First-principles data

PBEsol run on Ga2AlPAs2 [P3m1] finished: bulk modulus B0 = 76 GPa
PBE run on In3GaAs2Sb2 [P-4m2], +1.5% (001) biaxial strain finished: perpendicular strain ε⊥ along the (001) normal = -1.604 %
rigid-ion Morse (force field) run on MnCoSn2O6 [R3], -1.5% (0001) biaxial strain (remark: not the ground state) finished: E(ε) − E(0) = 4.961 meV per atom, average in-plane stress (tensile positive) = -4.660 GPa
rev-vdW-DF2 run on Pb3Si3C4Ge2 [P3m1], uniaxial [1-100] strain of -3% finished: calculated density = 7.116 g/cm³, nearest-neighbor distance averaged over all atoms = 2.145 Å, shortest center-to-vertex distance in the Si coordination polyhedron = 1.874 Å, maximum first-shell bond length around silicon = 2.452 Å, mean lateral strain ε_lat = 0.713 %
RPBE run on Be2ZnCd3SSe5 [P3m1] finished: atomic volume = 24.8 Å3/atom
PBE+D3(BJ) run on Cs2AuInI6 [P4/mmm] finished: calculated band-gap energy = 0.00 eV
PBEsol run on Li2TaNbO6 [Fm-3m] finished: calculated direct gap Eg,dir = 1.942 eV
LDA run on Sr3Te2O9 [R-3c] finished: conduction-band effective mass = 0.38 m₀
PBEsol run on PdNiSn8 [C222] finished: calculated density = 8.090 g/cm³, nearest-neighbor distance averaged over all atoms = 2.705 Å, lattice parameter along the a axis = 6.336 Å, b = 11.41 Å, lattice constant c = 6.328 Å, average distance from the Ni site to its 8 nearest neighbors = 2.698 Å
PBE run on In2AlPSb2 [P3m1] finished: calculated density = 4.758 g/cm³, nearest-neighbor distance averaged over all atoms = 2.649 Å, lattice parameter along the a axis = 4.433 Å, lattice constant c = 10.89 Å, average distance from the Al site to its 4 nearest neighbors = 2.699 Å
PBEsol run on Cr3Hf2ZrN6 [Amm2], at p = 12 GPa finished: net spin moment = 0.62 μ_B/atom
PBEsol run on 2H-ScCuO2 [P63/mmc] finished: lowest optical phonon frequency at Γ (imaginary shown as negative) = 50.30 cm⁻¹
PBE run on Pd6Ge2Si [P-62m] finished: atomic volume = 15.1 Å3/atom
PBEsol run on LaYAl2O6 [I-42m] finished: atomic volume = 10.4 Å3/atom
rSCAN run on In2Te3 (indium sesquitelluride), sheet, lattice parameters set to Sb2Te3 values (remark: doubtful) finished: density of states N(E) averaged over approximately EF ± 0.2 eV = 0.279 states/eV per atom
PET-MAD-S 1.6 (machine-learned potential) run on BaAl4 [I4/mmm], +3% biaxial strain in the (001) plane finished: E(ε) − E(0) = 11.73 meV per atom, average in-plane stress (tensile positive) = 2.581 GPa
vdW-DF run on LiPtIn2 [Fm-3m] finished: elastic constant C44 = 37.84 GPa, Poisson's ratio from the Hill-averaged bulk and shear moduli = 0.359, polycrystalline longitudinal sound velocity = 3.197 km/s, shear sound speed (polycrystalline) = 1.500 km/s, Debye temperature derived from elastic moduli = 187.0 K
PBEsol run on SnS2 [Fd-3m] finished: atomic volume = 23.1 Å3/atom
PBEsol run on SrMnCoAs2 [I-4m2], +0.8% (001) biaxial strain finished: density of states N(E) averaged over approximately EF ± 0.2 eV = 0.594 states/eV per atom, average in-plane stress (tensile positive) = 0.013 GPa
PBE+U run on Ho2GdAl2 [Pnnm] finished: lattice parameter along the a axis = 8.224 Å, b = 8.255 Å, lattice constant c = 7.624 Å
SCAN run on ordered Al0.5In0.5Sb [F-43m] (remark: doubtful: it includes the strain energy of another functional's geometry) finished: energy relative to the ordered P-4m2 structure = 6.391 meV per atom
PBE run on Dy3Co4Sn4 [Immm] finished: atomic volume = 20.1 Å3/atom
PBE run on Tl2Te5 [I4/m] finished: shear modulus (VRH average) = 6.19 GPa, Young's modulus E in the Hill approximation = 15.53 GPa, elastic constant C11 = 23.17 GPa, elastic constant C12 = -1.72 GPa, elastic constant C13 = 5.63 GPa
PBEsol run on La2Ti2O7 (lanthanum dititanate) [Cmc2_1], uniaxial ε_[010] = -3.6%, ε⊥ = 0 (remark: doubtful) finished: hole effective mass (harmonic mean over directions) = 1.994 m₀
MACE-MPA-0 (machine-learned potential) run on Na4Au3 [Cmmm], -0.5% (001) biaxial strain finished: atomic volume = 22.1 Å3/atom
HSE06@PBE run on SnCdSe2, sheet, +3% uniaxial strain along a shortest lattice vector finished: calculated band-gap energy = 1.79 eV
PBE+U run on Rb2MnW3O12 [R-3m] finished: lattice parameter along the a axis = 7.355 Å, lattice constant c = 17.47 Å
PBE run on L10 PtZn [P4/mmm], +0.5% (001) biaxial strain finished: calculated band-gap energy = 0.00 eV
PET-MAD-S 1.6 (machine-learned potential) run on TaTe4 (tantalum tetratelluride) [P4/mcc], -3.6% (001) biaxial strain finished: E(ε) − E(0) = 21.98 meV per atom, average in-plane stress (tensile positive) = -3.583 GPa
PBEsol run on LiHfZr2 [Pmm2], uniaxial [001] strain of -1.5% finished: density of states N(E) averaged over approximately EF ± 0.2 eV = 1.249 states/eV per atom, avg. Fermi velocity vF = 2.383 10⁵ m/s, E(ε) − E(0) = 0.885 meV per atom, longitudinal stress in uniaxial tension (+) or compression (−) = -0.791 GPa
PBE run on ordered ZnS0.5Se0.5 [P-4m2], +2.4% (110) biaxial strain finished: lattice parameter along the a axis = 3.942 Å, lattice constant c = 5.715 Å, calculated density = 4.527 g/cm³, nearest-neighbor distance averaged over all atoms = 2.414 Å, shortest center-to-vertex distance in the Zn coordination polyhedron = 2.393 Å, maximum first-shell bond length around zinc = 2.477 Å
GW (G0W0@PBE) run on SrTiO3 (strontium titanium trioxide) [P4mm] finished: calculated band-gap energy = 3.39 eV [observed: SrTiO3 (cubic perovskite, Pm-3m): band gap 3.2 eV]